Y8Si11 in Imm2, (011)-oriented surface, Si-terminated, with Si beneath; r2SCAN; work function: 4.14 eV
cubic Laves phase YIr2, (111)-oriented surface, terminated by half a plane of Ir, with Y beneath; r2SCAN; work function: 3.00 eV
A15 Ta3Au in Pm-3n, (110) surface, ending in Ta over Ta and Ta; r2SCAN; work function: 3.64 eV
Mg4In2N in I4_1/amd, (101)-oriented surface, In-terminated, with Mg, In and Mg beneath; r2SCAN; work function: 3.97 eV
LaFe4Al8 in I4/mmm, (101) surface, ending in Al over Fe2Al2; r2SCAN; work function: 4.28 eV
Ti3Mn2In in P4/mmm, (101) surface, ending in half a plane of TiIn over Ti; r2SCAN; work function: 3.94 eV
DyCuSi in P63/mmc, (0001) surface, ending in CuSi over Dy; r2SCAN; work function: 5.05 eV
Ba4Nb3O12 in P6_3mc, (10-10)-oriented surface, terminated by half a plane of O, with Ba3Nb2O3 beneath; r2SCAN; work function: 5.78 eV
Heusler Rh2CuSn in Fm-3m, (100) surface, ending in half a plane of CuSn over 2 Rh; r2SCAN; work function: 4.52 eV
Nb5Mn4P4 in I4/m, (110)-oriented surface, Mn-terminated, with Mn beneath; r2SCAN; work function: 3.55 eV
Mg5Ga2 in Ibam, (010) surface, ending in half a plane of Mg over Mg and Ga; r2SCAN; work function: 3.66 eV
MgZr2Ti in P4/mmm, (100)-oriented surface, terminated by half a plane of MgTi, with 2 Zr beneath; r2SCAN; work function: 3.59 eV
Y5AgTe4 in I4/m, (101) surface, ending in Te over Y and Te; r²SCAN+rVV10; work function: 3.90 eV
TiRuSi in Ima2, (011)-oriented surface, terminated by 2 Ru, with 2 Si and 2 Ti beneath; r2SCAN; work function: 4.31 eV
ZrFeP in Pnma, (100)-oriented surface, Zr-terminated, with Zr beneath; r2SCAN; work function: 3.48 eV
Sc2AuZn in P4/mmm, (110)-oriented surface, terminated by 2 Sc, with AuZn beneath; r2SCAN; work function: 3.43 eV